DFT results

Task: estimate the PBEsol result for a Ge$_2$Sb$_2$Se$_5$(010) slab [Cm, No. 8] (11.2 Å thick layer).
Answer: calculated direct gap E$_g$,dir 0.547 eV

Q: What does rVV10 give for Hf2S3Se [Cm]?
A: The formation energy is -1.60 eV per atom.

Task: estimate the PBEsol result for LaSiGeTaO$_8$ [I$\bar{4}$m2, No. 119] (remark: doubtful).
Answer: conduction-band effective mass 2.00 mₑ

Q: What does PBE give for a neutral O-site vacancy (site 1 of 2) in ZrHfSi$_2$O$_8$ [I$\bar{4}$m2, No. 119] (36-atom supercell, elemental reference states)?
A: The E$_{form}$ is 5.59 eV.

Q: What does HSE06@PBE give for the (100) surface of SiGe [Pmma] (4.0 Å film, hydrogen-capped)?
A: The ionization potential (IP) is 5.43 eV.

Task: estimate the PBEsol result for a neutral Ga vacancy in InGaAlN3 [P3m1] (under -1.5% of biaxial strain in the (0001) plane (on the ordered crystal's own axes), 24-atom cell, from the pure elements) (remark: doubtful: it includes the strain energy of another functional's geometry).
Answer: E$_{form}$ 6.97 eV

Task: estimate the PBEsol result for an As atom occupying a Ge lattice site (site 1 of 3) in Si$_4$Ge$_3$Sn [P3m1, No. 156] (1/12 substitution).
Answer: density of states within about 0.4 eV of the Fermi energy 0.181 states/eV per atom

Task: estimate the PBE+D3 result for a stannic oxide(010) slab [Pbca, No. 61] (14.5 Å thick layer).
Answer: ionization potential (IP) 8.23 eV
In the lab, SnO2 (P42/mnm) shows an ionisation energy of 8.6 eV.

Task: estimate the PBEsol result for SnPb$_2$Se$_3$ [Immm, No. 71].
Answer: formation energy -0.51 eV per atom

Q: What does PBE0@PBE give for a rhombohedral indium sesquioxide(0001) slab (9.8 Å thick layer)?
A: The ionization potential (IP) is 7.99 eV.
In the lab, In2O3 (Ia-3) shows an ionisation energy of 8.15 eV.

Task: estimate the PBEsol result for a Pb$_2$Mo(0001) slab [P6$_2$22, No. 180] (12.6 Å thick layer).
Answer: electron work function 4.18 eV

Q: What does rev-vdW-DF2 give for the (110) surface of Ti2RuCu [P4/mmm] (4.3 Å film) (remark: doubtful: it includes the strain energy of another functional's geometry)?
A: The γ$_{surf}$ is 2.09 J/m².

Q: What does PBE give for the (010) surface of CoNiB2 [Amm2] (8.6 Å film)?
A: The electron work function is 4.78 eV.

Task: estimate the PBEsol result for a Sn$_8$CdAu(010) slab [C222, No. 21] (5.9 Å thick layer).
Answer: electron work function 3.87 eV

Task: estimate the PBE result for a Be atom occupying a B lattice site (3-fold site) in B$_3$N$_2$As [Cm, No. 8] (1/18 substitution).
Answer: substitution energy E$_{sub}$ 0.55 eV

Q: What does PBE give for a CoAuAs$_2$(10$\bar{1}$0) slab [P$\bar{3}$m1, No. 164] (10.0 Å thick layer)?
A: The electron work function is 4.70 eV.